Calculated properties

## Mg6Bi2N (Fm-3m)
PET-OMAD-S (machine-learned potential) results
bulk modulus: 51 GPa